Simulation summary

trigonal InHg₂Ti₄C₃ (P3m1, #156) / r²SCAN / E_f: -0.7 eV per atom
Y3Ni8Ge8 (P4/mmm) / r²SCAN / E_f: -0.6 eV per atom
rhombohedral MgB₁₆N₁₆ (R3m, #160) / r²SCAN / E_f: -1.2 eV per atom
Ca2FeCrO5 (Pmc21) / r2SCAN+U / E_f: -2.6 eV per atom
orthorhombic WCs₄As₂Se₂ (Ccc2, #37) / r²SCAN / E_f: -0.8 eV per atom
Lu2Cr2WO12 (Fddd) / r²SCAN / E_f: -2.6 eV per atom
orthorhombic ordered Cs₀.₅Rb₀.₅Hf₂Zr₂N₅ (Pmc2₁, #26) / r2SCAN+rVV10 / E_f: -1.8 eV per atom
NbIr (P4/mmm) / r²SCAN / E_f: -0.6 eV per atom
Fe2ReSi (I4/mmm) / r²SCAN / E_f: 0.0 eV per atom
rhombohedral Ta₂Ba₃O₈ (R3̄m, #166) / HSE06 / E_f: -3.1 eV per atom
monoclinic Ti₈ScN₁₁ (C2/m, #12) / r²SCAN / E_f: -1.7 eV per atom
orthorhombic perovskite lanthanum scandium oxide / r²SCAN / E_f: -3.8 eV per atom